Calculated properties

Formula & Space group & System & Method & Remark & Result \\
\hline
palladium & Fm-3m & indium impurity atom on the (111) facet, unreconstructed stepped (332) surface, 12.7 Å wide terraces, close-packed B steps with triangular microfacets, decorated with one In adatom every 8.2 Å along the edge & DFT (PBEsol) & - & Δz above the unrelaxed step-edge atoms -0.05 Å; lateral position relative to the bulk-terminated step edge (lower-terrace side positive) 2.28 Å; shortest In-Pd interatomic distance 2.67 Å \\
rock salt Al0.75Sc0.25N with P on 8.33% of the anion sites & - & no applied stress, one SQS realization with cell contents Al36Sc12P4N44 & DFT (PBEsol) & the same calculation in r2SCAN+rVV10 missed its lab check & energy difference from the wurtzite phase, E − E_wurtzite 202.8 meV per formula unit \\
wurtzite GaN with Mg on 8.33% of the cation sites and Si on 8.33% of the cation sites & - & stress-free, one quasi-random Ga40Mg4Si4N48 cell, single domain & HSE06 hybrid DFT & not checked against measurements & elastic modulus C11 356 GPa; elastic modulus C12 130 GPa; elastic modulus C13 97 GPa; elastic modulus C33 378 GPa; elastic modulus C44 98 GPa \\
SrPdAs & P6_3/mmc & r2SCAN-relaxed structure & r²SCAN + Boltzmann transport with a constant mean free path & this method missed its lab check; so anisotropic that a polycrystal's value can lie far from the mean & apparent carrier concentration from the magnitude of the mean Hall coefficient at 295 K 0.835 ×10²² cm⁻³; Hall mobility μ_H at 295 K per nanometer of mean free path 4.51 cm2/V·s \\
conversion of adsorbed CH3CCHC(CH3)O and adsorbed oxygen into adsorbed CH3CCHC(CH2)O and adsorbed OH on Mo(110) & - & - & RPBE//rev-vdW-DF2 & not checked against measurements & energy change of the surface reaction, each species adsorbed on its own 0.75 eV \\
acac* + NH3* → Hacac* + NH2* on Ni(111) & - & Hacac: acetylacetone (enol), acac: acetylacetonate & r²SCAN+rVV10//rev-vdW-DF2 & not checked against measurements & energy change of the surface reaction, each species adsorbed on its own 0.65 eV \\
gaseous CrO(OH) & - & name: hydroxooxochromium & ωB97X-D3(BJ) & - & shortest central atom–ligand distance d(Cr–O) 1.578 Å; longest Cr–O distance from the central atom to a ligand 1.773 Å; ∠O–Cr–O 142 degrees \\
H2 adsorbed on the fluorinated α-Al2O3(0001) surface with a bridging F density of 15.3 nm⁻² & - & undissociated, 0.73 molecules/nm² & r²SCAN+rVV10 & - & E_def,surf 0.00 eV; adsorbate preparation energy 0.00 eV; E_int between the deformed adsorbate and surface -0.04 eV; E_ads,nl (nonlocal dispersion part of the adsorption energy) -0.03 eV; ΔZPE of adsorption 0.03 eV; ω_max of the adsorbate (harmonic) 4415 cm^-1 \\
anatase-type TiO2 & - & (100) film at -1% biaxial strain, space group Imma, the ideal anatase cell's axes & DFT-LDA & the same calculation in PBEsol on the r2SCAN+rVV10 structure missed its lab check & a-axis high-frequency permittivity ε_∞ 6.80; electronic dielectric constant ε_∞ along b 7.01; ε_∞ along c 6.26 \\
gas-phase dissociative ionization e⁻ + InCl3(NCMe) → InCl2(NCMe) + Cl⁺ + 2 e⁻ & - & NCMe: acetonitrile & r²SCAN-D4//ωB97X-D3(BJ) & not checked against measurements & thermodynamic threshold energy at 0 K 16.94 eV \\
SiOCH model surface of methylated a-SiO2 (2.8 Si-CH3/nm², 1.4 OH/nm²) & - & reaction O-H* + SiMe3(OMe) → O-SiMe3* + MeOH (SiMe3(OMe) = methoxytrimethylsilane), 1.45 nm² of surface per supercell & ωB97M-V//r²SCAN+rVV10 & r2SCAN+rVV10 missed its lab check on barriers; one patch of a glass that a learned potential made; the slab may have a lower form & reaction barrier from the adsorbed state 1.42 eV; ΔE‡ relative to the separated reactants 0.51 eV \\
gaseous MoMeCl⁻ & - & sextet, anion of: chloro(methyl)molybdenum & ωB97X-D3(BJ) & - & energy of zero-point vibrations 0.924 eV; lowest harmonic wavenumber ν̃_min 66 cm^-1; highest vibrational frequency in the harmonic approximation 3018 cm^-1 \\
bare Ru(0001) & - & reacted TiI4 (split into I3Ti (on Ru) and I (on Ru)), coverage 0.99 per nm² & r²SCAN on r²SCAN+rVV10 geometries & other products may be lower & Φ_(surface+adsorbate) 3.81 eV \\
polar o-ZrO2 with 12.5% of the cations replaced by Ce & - & (001) film, biaxial strain ε = +2%, one quasi-random cation arrangement in a Zr28Ce4O64 cell & r²SCAN+rVV10 & - & mean Ce charge state from Bader partitioning, positive for electron loss 2.41 e; mean Zr charge state from Bader partitioning, positive for electron loss 2.69 e; mean O charge state from Bader partitioning, positive for electron loss -1.33 e \\
Cr at the Cu/α-Al2O3 coincidence phase boundary, (111) plane of Cu against the O-terminated (0001) plane of α-Al2O3 & - & solute coverage 1 atom per 0.72 nm², 13:4 coincidence cell, 13.9° rotation, Al2O3 strained -4.2% and -4.2% & r2SCAN meta-GGA & not checked against measurements; an idealized interface, with no sites tried inside the Al2O3; a lower, rearranged form isn't counted; the host has moments that may be an artifact & solute binding energy at the most stable site relative to a substitutional site in bulk Cu, negative if bound -3.57 eV \\
interstitial C at the coincidence interface of Si-terminated CoSi2(111) with N-terminated WC-type TaN(0001) & - & one solute atom per 0.86 nm², matched at 7:12 surface cells, rotated by 10.9°, TaN strained by -2.2% and -2.2% & r2SCAN meta-GGA & this method missed its lab check; an idealized interface, with no sites tried inside the TaN; a lower structure may exist; the clean interface may be only metastable; a lower, rearranged form isn't counted; the conductor would break within itself first; the fracture surfaces are metastable & Rice-Wang ΔW_sep per solute, solute retained on the cleaved TaN surface (< 0 embrittling) 0.77 eV; solute-induced change in the work of separation per unit area, with the solute left on the TaN fracture surface 0.14 J m⁻² \\
amorphous mixed oxide of indium, gallium and zinc in the atomic proportions 2:2:1 & - & O atom (bonded to 1 In and 2 Ga; 2.83 Å from the defect) at interstitial H (charge -1; as a hydroxyl; nearest metals Zn at 2.2 Å, In at 2.5 Å, In at 2.6 Å, Ga at 2.7 Å and Zn at 2.7 Å) & r2SCAN meta-GGA & such values missed their lab check; a learned potential made the glass; metals trap two of the electrons, and in HSE06 such forms are almost never as stable as charge +1; includes a lasting rearrangement of the glass & ¹⁷O quadrupole coupling constant (C_Q) 6.29 MHz; asymmetry η_Q of the quadrupole coupling tensor 0.05 \\
clean (111) facet of Cu & - & reaction AlMe2(OiPr) → AlMe(OiPr)* + Me* (AlMe2(OiPr) = isopropoxodimethylaluminium) at a full inhibitor layer of acetylacetone (enol) (bound by Hacac → C5H7O2* + ½ H2; 2.7 per nm²), 1.48 nm² of surface per supercell & r²SCAN+rVV10 & the inhibitors move aside, over an unknown barrier & Bader atomic charge of the Al atom taking part in the reaction, at the transition state 2.14 e; Bader atomic charge of the C atom taking part in the reaction, at the transition state -0.48 e \\
Ba2MgIr4Ge4 & Cmcm & r2SCAN cell and atomic positions, with c > a > b & r²SCAN + Boltzmann transport with a constant mean free path & this method missed its lab check; so anisotropic that a polycrystal's value can lie far from the mean & apparent carrier concentration from the magnitude of the mean Hall coefficient at 295 K 0.664 ×10²² cm⁻³; Hall mobility μ_H at 295 K per nanometer of mean free path 2.76 cm2/V·s \\
zircon-type ZrSiO4 & - & interstitial H atom, lowest-energy state along the hop path & HSE06 hybrid DFT & not checked against measurements & relaxation volume ΔV_rel of the +1 charge state, Fermi energy at the valence band edge 1.9 Å3; relaxation volume at charge +1, Fermi level at the bottom of the conduction band 6.3 Å3 \\
C-type yttria & - & O vacancy defect, q = -1, S = 1/2, approximately C1 symmetry & PBEsol on HSE06 geometries & - & total spin-up minus spin-down population of the O atoms 0.35 electrons; total spin-up minus spin-down population of the Y atoms 0.65 electrons \\
ZrGa & I41/amd & r2SCAN structure & r²SCAN + Boltzmann transport with a constant relaxation time & this method missed its lab check on Hall coefficients for a constant mean free path; the mean Hall coefficient's sign depends on the scattering that is assumed; so anisotropic that a polycrystal's value can lie far from the mean & ordinary Hall coefficient for B ∥ a and ω_cτ ≪ 1 at 295 K (R_H < 0 for electrons) 0.703 ×10⁻¹⁰ m³/C; low-field ordinary R_H (295 K, H ∥ c) 0.917 ×10⁻¹⁰ m³/C; direction-averaged ordinary low-field Hall coefficient R_H at 295 K (negative for electrons) 0.774 ×10⁻¹⁰ m³/C \\
4H-silicon carbide & P6_3mc & interstitial Mo atom, total magnetic moment 3 μB for q = +3 and 2 μB for q = +2 & DD-r²SCAN & the spin is unsure; such barriers missed their lab check, and real ones can be far lower & classical hole capture barrier at charge +2 from the configuration coordinate diagram 0.03 eV; hole capture barrier from Marcus theory (initial charge state +2) 0.02 eV \\
the gas-phase dissociative ionization e⁻ + SiOBr2 → SiBr2 + O⁺ + 2 e⁻ & - & - & r²SCAN-D4//ωB97X-D3(BJ) & not checked against measurements & thermodynamic threshold energy at 0 K 19.29 eV \\